Formula	Space group	Case	Method	Remark	Result
ordered InAs0.25P0.75	P-43m	interstitial hydrogen atom, ordered alloy	DD-RSH-CAM	a charge may not be stable; a lower state may be missing; this method missed its lab check	transition level above valence band (+1/-1) 1.12 eV; transition level below conduction band (+1/-1) 0.05 eV
surface-bound Ti(CH3)Cl2 on silicon-terminated C54-TiSi2(111)	-	-	rev-vdW-DF2	a pose that displaces a surface atom is lower	shortest bond from adsorbate Ti to surface Si 2.63 Å; shortest bond from adsorbate Ti to surface Ti 2.84 Å; shortest bond from adsorbate C to surface Si 2.01 Å; shortest bond from adsorbate Cl to surface Ti 2.70 Å; Ti-C bond length within the adsorbate 2.54 Å; Ti-H bond length within the adsorbate 2.15 Å
tantalum nitride Ta2N	P-3m1	monocrystalline with (10-11) top facet, current flow along [-12-10], zero surface specularity	r²SCAN + a Boltzmann size-effect model	not checked against measurements; its bulk resistivity comes from a calculation that missed its lab check	thin-film resistivity at 295 K (5 nm thick) 35.5 μΩ cm; thin-film resistivity at 295 K (10 nm thick) 28.6 μΩ cm; thin-film resistivity at 295 K (20 nm thick) 25.2 μΩ cm
zinc blende InP	F-43m	carbon at the indium position, charge state +1	r2SCAN	-	on-site force constant of C (in any direction) 10.5 eV/Å²
dissociation of adsorbed CH3CH2CH3 into adsorbed CH3CH2CH2 and H on the N/Ti-terminated TiN(100) surface	-	-	r²SCAN+rVV10//rev-vdW-DF2	the same calculation in rev-vdW-DF2 missed its lab check	activation barrier from the adsorbed reactant 1.48 eV; energy of the transition state relative to the gas-phase reactant 1.05 eV
the gas-phase oxidative addition CuCl + SiH2Cl2 → CuH(SiHCl2)Cl	-	-	r²SCAN-D4//ωB97X-D3(BJ)	the same calculation in ωB97M-V missed its lab check on activation energies; part of the path wasn't followed, so the barrier may be higher	transition-state enthalpy at 298 K (relative to the separated reactants, triplet path) 178.4 kJ/mol
otherwise clean Si(001)-2×1 with an in-plane strain of −3.0%	-	reaction Cl* + H* → HCl(g) (recombinative desorption) at the two atoms of one dimer (Si-Cl and Si-H), 2.22 nm² surface cell	HSE06-D3(BJ)//r²SCAN+rVV10	r2SCAN+rVV10 missed its lab check on barriers; no saddle was found	activation barrier 2.79 eV
CHCHCCCH2CHC/Ir(111) adsorption system	-	-	rev-vdW-DF2	this method missed its lab check	formation energy (against CH4(g) and H2(g)) 6.15 eV